Hf₄AlC₂Se [P6̄m2], +0.75% biaxial strain in the (0001) plane by GGA-PBEsol -> density of states within about 0.2 eV of the Fermi level 0.194 states/eV per atom, energy relative to the unstrained cell 1.659 meV/atom, mean in-plane stress, positive in tension 2.445 GPa
LaCoPtSi₂ (lanthanum cobalt platinum silicide) [P4/nmm] by GGA-PBEsol -> density of states within about 0.2 eV of the Fermi level 0.547 states/eV per atom, spin polarisation near the Fermi level 14.02 %, shear modulus (Hill average) 62.21 GPa, Young's modulus (Hill average) 163.7 GPa, elastic constant C11 241.9 GPa, elastic constant C12 83.20 GPa
LiHf₂Cl₆ (lithium hafnium chloride) [P3̄1m], at 1 GPa by OFR2 -> density of states within about 0.2 eV of the Fermi level 0.769 states/eV per atom
WO₂ (tungsten oxide) [C2/c] by GGA-PBEsol -> density of states within about 0.2 eV of the Fermi level 0.342 states/eV per atom
PtNO₂F₆ [Cmmm], at 6 GPa by TM -> density of states within about 0.2 eV of the Fermi level 0.553 states/eV per atom, spin polarisation near the Fermi level -76.52 %, largest spin moment on one atom 0.453 μB
Hf₂TiW₃C₂ (hafnium titanium tungsten carbide) [P3m1] by SCAN -> density of states within about 0.2 eV of the Fermi level 0.889 states/eV per atom
Mo₂TiSe₆ (molybdenum titanium selenide) [C2/m] by TASK -> density of states within about 0.2 eV of the Fermi level 0.220 states/eV per atom
La₃Mn₂N₃P₂ [I4/mmm] by PBEsol+SOC -> density of states within about 0.2 eV of the Fermi level 0.312 states/eV per atom, largest spin moment on one atom 1.682 μB, largest orbital moment on one atom, in size 0.017 μB
intermetallic Mn₃Fe₂Ni₂ [Imm2], at 15 GPa by GGA-PBEsol (remark: doubtful) -> density of states within about 0.2 eV of the Fermi level 1.198 states/eV per atom, spin polarisation near the Fermi level 3.00 %, largest spin moment on one atom 1.540 μB
As₂Te₅ [C2/m], +1% biaxial strain in the (100) plane by r²SCAN+D3(BJ) -> density of states within about 0.2 eV of the Fermi level 0.095 states/eV per atom
SrCaPd₂Al₄Si₂ [C2], -1.2% biaxial strain in the (100) plane by HSE06 hybrid DFT -> density of states within about 0.2 eV of the Fermi level 0.219 states/eV per atom, mean in-plane stress, positive in tension -1.997 GPa
intermetallic Ta₅Al [C2/m], at 3 GPa by HSE06 hybrid DFT -> density of states within about 0.2 eV of the Fermi level 0.551 states/eV per atom